Simulation summary

We ran r2SCAN + a Boltzmann size-effect model on Li5Ni3N3 (space group P-62m) ((10-10) top surface, current along [0001], single crystal with fully diffuse surfaces) (remark: not checked against measurements; its bulk resistivity comes from a calculation that missed its lab check) and found that its electrical resistivity at T = 295 K for a square cross-section interconnect line with 5 nm width is 2.21 μΩ cm, its electrical resistivity at T = 295 K for a square cross-section interconnect line with 10 nm width is 1.60 μΩ cm and its electrical resistivity at T = 295 K for a square cross-section interconnect line with 20 nm width is 1.28 μΩ cm. We ran r2SCAN+rVV10 on trimethyl(pyrrolidino)silane adsorbed on Si(100)-(2×1), with one H on each dimer atom (coverage 0.85 per nm², intact) and found that its d_min(N_ads···H_surf), nonbonded is 2.43 Å. We ran scalar-relativistic MP2 on a single gas-phase pair of neutral Li and Al atoms (lowest electronic state found, relative to the separate atoms) (remark: not checked against measurements) and found that its interaction energy ΔE_int at 2 Å is 0.248 eV and its interaction energy ΔE_int at 2.2 Å is -0.350 eV. We ran optB88-vdW//rev-vdW-DF2 on ZnCl* + H* → Zn* + HCl* on the Rh(111) surface (remark: the same calculation in rev-vdW-DF2 missed its lab check; no saddle, and the path may rise further) and found that its E_max(proposed path) − ΣE(separately adsorbed reactants) is 1.31 eV. We ran HSE on the F_O–Cu_Zn complex in wurtzite ZnO (space group P6₃mc) (charge +1, spin 1/2, about Cs symmetry, nucleus: F with 3 Zn at 2.10 to 2.12 Å, part of the defect, 2.48 Å from the atom with the most spin) and found that its Voronoi spin population of the atom is -0.002 electrons. We ran LAK ΔSCF on r2SCAN geometries on an O atom (neighbours Ga at 1.85 Å (which has 4 O), Ga at 1.97 Å (5 O), In at 2.10 Å (5 O)) in amorphous indium gallium zinc oxide with an atomic ratio of In:Ga:Zn = 1:2:1 (defect-free, quenched sample 2) (remark: not checked against measurements; a learned potential made the glass) and found that its O 1s BE shift vs. mean O BE of the defect-free film is 0.31 eV. We ran HISS on a Tiᵢ center in diamond-cubic Ge (space group Fd-3m) (net spin 2 μB at charge +2 and 3 μB at charge +1) (remark: such values missed their lab check) and found that its energy released on relaxing charge state +2 from the equilibrium geometry of charge state +1 to its own is 0.05 eV, its Huang–Rhys factor S for relaxation in charge state +2 from the geometry of charge state +1 is 3.4, its effective phonon energy ħΩ in charge state +2, along the +2/+1 configuration coordinate is 16 meV, its energy released on relaxing charge state +1 from the equilibrium geometry of charge state +2 to its own is 0.05 eV, its Huang–Rhys factor S for relaxation in charge state +1 from the geometry of charge state +2 is 3.3 and its effective phonon energy ħΩ in charge state +1, along the +2/+1 configuration coordinate is 16 meV. We ran ωB97M-V//ωB97X-D3(BJ) on the gas-phase reaction B(CF₃)⁻ → B⁻ + CF₃ (remark: not checked against measurements) and found that its ΔE_diss(0 K) is 4.14 eV. When the Nᵢ–Nᵢ complex in monoclinic HfO₂ (space group P2₁/c) (charge +1, spin 1/2, about C1 symmetry, nucleus: O with 3 Hf at 2.04 to 2.12 Å, 2.53 Å from the atom with the most spin) is calculated with r2SCAN on HSE06 geometries (remark: this charge is never the stable one), the Voronoi spin population of the atom is 0.028 electrons. When Sc-substituted wurtzite GaN (50% cation-site substitution) ((0001) film at -1% biaxial strain, one quasi-random Ga24Sc24N48 cell) is calculated with r²SCAN (remark: not checked against measurements), the electromechanical coupling coefficient k_t² is 15.4 %. When a freestanding 1.15-nm-thick (111)-oriented thin film of cubic Al (space group Fm-3m) (5 atomic layers, with 7.3 F atoms/nm² adsorbed in an ordered layer on the top face, 300 K, current along [1-21]) is calculated with RPBE on rescaled r2SCAN geometries (remark: not checked against measurements), the width-normalized ballistic conductance is 17.1 G₀/nm, the ballistic conductance per unit cross-sectional area is 1.13 ×10¹⁵ S/m², the conductance per unit cross section relative to bulk in the ballistic limit is 0.764, the conductivity relative to bulk at the same constant relaxation time is 0.562 and the fraction of the adsorbate-free film's ballistic conductance along the same lattice direction is 0.822. We ran r2SCAN-D4//ωB97X-D3(BJ) on the unimolecular decomposition of MoO₂H₂(g) to Mo(O)H₂(g) and O(g) (remark: not checked against measurements) and found that its bond dissociation energy at 0 K is 6.76 eV.